Computed values

compound	space group	system	functional	remark	volume [Å³ per atom]
TiAl3-type InPd3	-	biaxially strained by -1% in the (001) plane	PET-OMat-S (machine-learned potential)	-	16
antiperovskite Co4N	-	biaxially strained by +0.75% in the (001) plane	r²SCAN	-	10
PdPtSi2	#11	biaxially strained by -2% in the (100) plane	r²SCAN	-	15
La2OSeF2	#166	external pressure of 12 GPa	PBEsol	-	16
ScCd2CuTe4	#42	-	PET-OMAD-S (machine-learned potential)	-	32
Ru2TiTa	#123	-	TM	-	15
SnAu3	#225	-	BEEF-vdW	-	21
SnHf4S3Se7	#156	uniaxial strain ε = +1.6% along [1-100]	PET-MAD-S 1.6+D3(BJ) (machine-learned potential)	-	25
LiK2P	#63	-	HSE06	-	29
NiGaInScO6	#146	-	PBEsol	-	11
WMo3Ni4O16	#5	-	PBEsol	-	10
Cu5Ni2Al	#12	-	r²SCAN	-	11
C6H14N4O4Te2	#2	-	r²SCAN+D3(BJ)-ATM	-	12
NiCrY2Ge4	#38	-	r²SCAN	not the ground state	19
NbTi5	#191	-	MS0	-	17
Hf3Co6B3Si2Ge	Fmm2	-2.25% biaxial strain in the (001) plane	PET-MAD-S 1.6 (machine-learned potential)	-	11